First-principles data

Q: What does MACE-MPA-0+D3(BJ) (machine-learned potential) give for rock-salt calcium telluride (+3% equibiaxial strain in (110))?
A: The energy relative to the unstrained cell is 13.94 meV/atom and the mean in-plane stress, positive in tension is 2.260 GPa.

Task: estimate the DFT (PBEsol) result for RaMgPH (space group P3m1) (+0.5% biaxial strain in the (0001) plane).
Answer: energy relative to the unstrained cell 0.344 meV/atom and mean in-plane stress, positive in tension 0.534 GPa

Q: What does PET-MAD-S 1.6 (machine-learned potential) give for epsilon-titanium monoxide (-1.6% equibiaxial strain in (10-10))?
A: The energy relative to the unstrained cell is 7.935 meV/atom and the mean in-plane stress, positive in tension is -7.844 GPa.

Q: What does GFN1-xTB (tight binding) give for gray tin (tin) ([001] axis strained by +1.6%, remaining dimensions unchanged)?
A: The energy relative to the unstrained cell is 2.110 meV/atom and the uniaxial stress, positive in tension is 1.189 GPa.

Q: What does DFT (PBEsol) give for magnesium oxide (space group P4_2/mnm, #136) ([110] axis strained uniaxially by -1%)?
A: The energy relative to the unstrained cell is 0.571 meV/atom and the uniaxial stress, positive in tension is -1.299 GPa.

Q: What does DFT (r2SCAN) give for w-boron nitride ([1-100], [11-20] shear strain component = +1.12%)?
A: The energy relative to the unstrained cell is 0.971 meV/atom and the shear stress is 4.713 GPa.

Task: estimate the optB88-vdW result for ordered BaZr0.5Ti0.5O3 (space group Fm-3m, #225) ([111] axis strained uniaxially by -1.5%).
Answer: energy relative to the unstrained cell 2.650 meV/atom and uniaxial stress, positive in tension -4.028 GPa

Q: What does MACE-MPA-0 (machine-learned potential) give for orthorhombic bismuth metasilicate (space group Cmc2_1, #36) (-1.5% equibiaxial strain in (100))?
A: The energy relative to the unstrained cell is 2.939 meV/atom and the mean in-plane stress, positive in tension is -2.181 GPa.

Q: What does PBEsol0 give for Ga5N3As2 (space group R3m, #160) ((10-10) in-plane biaxial strain of +2%, no out-of-plane cell relaxation)?
A: The energy relative to the unstrained cell is 11.21 meV/atom and the mean in-plane stress, positive in tension is 5.838 GPa.

Task: estimate the DFT (r2SCAN) result for TiSe2 (space group Pbcn) (-2.4% biaxial strain in the (001) plane).
Answer: energy relative to the unstrained cell 10.22 meV/atom and mean in-plane stress, positive in tension -3.231 GPa

Q: What does CHGNet 0.3.0 (machine-learned potential) give for NbAgCo3Ni (space group R3m, #160) (+0.75% equibiaxial strain in (0001))?
A: The energy relative to the unstrained cell is 1.214 meV/atom and the mean in-plane stress, positive in tension is 1.914 GPa.

Task: estimate the DFT (PBEsol) result for ZrTiO4 (space group C2) (+3% biaxial strain in the (001) plane).
Answer: energy relative to the unstrained cell 14.13 meV/atom and mean in-plane stress, positive in tension 5.793 GPa

Task: estimate the SevenNet-0 (machine-learned potential) result for CuPt-ordered Ga0.5Al0.5As (-0.75% equibiaxial strain in (0001)).
Answer: energy relative to the unstrained cell 1.039 meV/atom and mean in-plane stress, positive in tension -0.958 GPa

Task: estimate the PET-OMAD-S (machine-learned potential) result for ZrNbSe4 (space group I-4m2, #119) ([001] axis strained uniaxially by -1.5%).
Answer: energy relative to the unstrained cell 1.174 meV/atom and uniaxial stress, positive in tension -1.149 GPa

Q: What does SevenNet-l3i5 (machine-learned potential) give for CdZnSe2 (space group P-4m2) (+1% biaxial strain in the (001) plane)?
A: The energy relative to the unstrained cell is 0.799 meV/atom and the mean in-plane stress, positive in tension is 0.478 GPa.

Task: estimate the DFT (r2SCAN) result for BeMg2Zn2Te5 (space group R3m, #160) ([1-100] axis strained by +2.4%, remaining dimensions unchanged).
Answer: energy relative to the unstrained cell 3.788 meV/atom and uniaxial stress, positive in tension 1.684 GPa

Q: What does MACE-MPA-0 (machine-learned potential) give for C49 hafnium digermanide (-3% equibiaxial strain in (010))?
A: The energy relative to the unstrained cell is 28.57 meV/atom and the mean in-plane stress, positive in tension is -9.109 GPa.

Task: estimate the DFT (r2SCAN) result for o-hafnia (space group Pca2_1, #29) ([100], [010] shear strain component = +2.4%).
Answer: energy relative to the unstrained cell 2.744 meV/atom and shear stress 3.281 GPa

Q: What does DFT (r2SCAN) give for CaZr2TeO8 (space group Cmmm, #65) ((001) in-plane biaxial strain of +3%, no out-of-plane cell relaxation)?
A: The energy relative to the unstrained cell is 26.62 meV/atom and the mean in-plane stress, positive in tension is 10.32 GPa.

Q: What does vdW-DF3-opt1 give for Cu2ZnSiS4 (space group Pc) (+2% uniaxial strain along [100])?
A: The energy relative to the unstrained cell is 2.885 meV/atom and the uniaxial stress, positive in tension is 2.903 GPa.

Q: What does DFT (PBEsol) give for ordered Ba0.5Ca0.5AgAs (space group P-3m1, #164) ((11-20) in-plane biaxial strain of +2%, no out-of-plane cell relaxation)?
A: The energy relative to the unstrained cell is 6.997 meV/atom and the mean in-plane stress, positive in tension is 2.329 GPa.

Q: What does DFT (r2SCAN) give for Cu2HgSiSe4 (space group I-42m, #121) (-1.5% equibiaxial strain in (001))?
A: The energy relative to the unstrained cell is 2.332 meV/atom and the mean in-plane stress, positive in tension is -1.126 GPa.

Q: What does PET-MAD-S 1.6 (machine-learned potential) give for InGaO3 (space group R3c, #161) (-0.75% equibiaxial strain in (0001))?
A: The energy relative to the unstrained cell is 1.660 meV/atom and the mean in-plane stress, positive in tension is -3.236 GPa.

Q: What does DFT (PBEsol) give for half-Heusler TiPtGe (space group F-43m, #216) ((110) in-plane biaxial strain of +3%, no out-of-plane cell relaxation)?
A: The energy relative to the unstrained cell is 32.92 meV/atom and the mean in-plane stress, positive in tension is 9.944 GPa.

Task: estimate the DFT (PBEsol) result for InAl3Ga3P4Sb3 (space group Cm, #8) (+1.5% equibiaxial strain in (001)).
Answer: energy relative to the unstrained cell 3.919 meV/atom and mean in-plane stress, positive in tension 1.702 GPa

Q: What does PET-OMat-S+D3(BJ) (machine-learned potential) give for InN (space group F-43m) (-0.8% biaxial strain in the (001) plane)?
A: The energy relative to the unstrained cell is 0.912 meV/atom and the mean in-plane stress, positive in tension is -1.161 GPa.

Task: estimate the r2SCAN+D3(BJ) result for Hf3S3Se2Te (space group P3m1, #156) (+2.25% equibiaxial strain in (0001)).
Answer: energy relative to the unstrained cell 10.90 meV/atom and mean in-plane stress, positive in tension 3.032 GPa

Q: What does PET-MAD-S 1.6 (machine-learned potential) give for InAl2N3 (space group Imm2, #44) (+3.6% equibiaxial strain in (001))?
A: The energy relative to the unstrained cell is 21.95 meV/atom and the mean in-plane stress, positive in tension is 7.856 GPa.

Q: What does rSCAN give for lonsdaleite germanium ([1-100] axis strained uniaxially by +2%)?
A: The energy relative to the unstrained cell is 3.588 meV/atom and the uniaxial stress, positive in tension is 2.623 GPa.

Task: estimate the Stillinger-Weber (force field) result for ordered Cd0.125Zn0.875Se0.25Te0.75 (space group Pmm2, #25) (-0.8% equibiaxial strain in (010)).
Answer: energy relative to the unstrained cell 1.071 meV/atom and mean in-plane stress, positive in tension -0.785 GPa

Q: What does DFT (r2SCAN) give for α-vanadium(V) oxide (space group Pmmn, #59) (+1.5% equibiaxial strain in (100))?
A: The energy relative to the unstrained cell is 1.923 meV/atom and the mean in-plane stress, positive in tension is 1.536 GPa.

Q: What does MACE-MPA-0 (machine-learned potential) give for A15 V3Au (space group Pm-3n, #223) ((001) in-plane biaxial strain of +2.4%, no out-of-plane cell relaxation)?
A: The energy relative to the unstrained cell is 16.59 meV/atom and the mean in-plane stress, positive in tension is 7.133 GPa.